{"formula": "Sc₂RhNi", "sg": "P4/mmm, tetragonal", "xc": "HSE", "remark": "without LO-TO splitting", "top zone-centre optical mode [cm^-1]": 319}
{"formula": "Ga₃AlPAs₃", "sg": "Amm2, orthorhombic", "case": "(001) plane strained biaxially by +1.5%", "xc": "HSE", "longest Ga–X distance (X = first-shell neighbor) [angstrom]": 2.478, "out-of-plane strain ε⊥ for the (001) orientation [%]": -1.331}
{"formula": "ZnMoN2", "sg": "P63/mmc", "xc": "DFT-LDA", "remark": "doubtful: the gap is so narrow that the bands may be inverted", "me* [m_e]": 0.49}
{"formula": "LuSbI₆", "sg": "C2, monoclinic", "case": "(001) plane strained biaxially by -1%", "xc": "HSE06+D3(BJ)", "remark": "without LO-TO splitting", "top zone-centre optical mode [cm^-1]": 170}
{"formula": "BaSbAs", "sg": "Amm2", "case": "at 3 GPa", "xc": "HSE", "calculated band gap [eV]": 0.00}
{"formula": "C54 TiGe₂", "case": "+1% (001) biaxial strain, out-of-plane dimension fixed", "xc": "MS-PBEl", "density of states within about 0.2 eV of the Fermi energy [states/eV per atom]": 0.355, "energy difference ΔE with respect to the unstrained lattice [meV per atom]": 2.715, "average in-plane normal stress (+ tensile, − compressive) [GPa]": 2.852}
{"formula": "ScPtAl", "sg": "P6̄2m, hexagonal", "xc": "BEEF-vdW", "density of states within about 0.2 eV of the Fermi energy [states/eV per atom]": 0.719}
{"formula": "CdInAsS", "sg": "R3m, rhombohedral", "xc": "PET-OMAD-S (machine-learned potential)", "Hill-averaged shear modulus GH [GPa]": 20.47, "modulus of elasticity (Hill average) [GPa]": 54.68, "elastic stiffness c11 [GPa]": 90.29, "elastic stiffness c12 [GPa]": 41.74, "elastic stiffness c13 [GPa]": 35.54, "elastic stiffness c33 [GPa]": 93.58}
{"formula": "ZnScAlSe₃Te", "sg": "P1, triclinic", "case": "at the lattice parameters of ZnGaAlSe₃Te", "xc": "r²SCAN", "wavenumber of the lowest-lying optical phonon at the Brillouin zone centre (negative if imaginary) [cm^-1]": 62.94, "average ε∞": 6.705, "static refractive index n(0) averaged over directions": 2.589}
{"formula": "Zr8Co2NiPt", "sg": "P422", "xc": "GGA-PBEsol", "elastic stiffness c33 [GPa]": 183.5, "elastic stiffness c44 [GPa]": 29.61, "VRH Poisson's ratio": 0.400, "speed of sound (longitudinal, polycrystalline) [km s⁻¹]": 4.560, "transverse wave speed cT in a polycrystalline solid [km s⁻¹]": 1.866, "elastic Debye temperature θD [K]": 239.2}
{"formula": "SnSi₇", "sg": "R3m, rhombohedral", "case": "(0001) plane strained biaxially by -2%", "xc": "MS0", "energy difference ΔE with respect to the unstrained lattice [meV per atom]": 12.43, "average in-plane normal stress (+ tensile, − compressive) [GPa]": -4.647}
{"formula": "BaYTe2F", "sg": "P4/mmm", "xc": "HSE", "calculated band gap [eV]": 1.52}